DFT results

fluorinated α-Al2O3(0001) with 15.3×10¹⁴ F/cm², ligand transfer F* + TiCl4 → Cl* + TiFCl3, which hands Cl to a top Al atom (originally bonded to 3 O and 3 F; already with 1 Cl in place of as many F), 1.37 nm² cell by transition-state theory on RPBE//r2SCAN+rVV10 (remark: r2SCAN+rVV10 missed its lab check on barriers; a higher saddle may lie on the way; a surface atom is also pulled from its site; the products lie above the transition state) -> log10 r (r in s⁻¹ per free site) from the gas phase at 1 Torr, 150 °C -13.7, log10 r (r in s⁻¹ per free site) from the gas phase at 1 Torr, 250 °C -10.6, log10 r (r in s⁻¹ per free site) from the gas phase at 1 Torr, 350 °C -8.4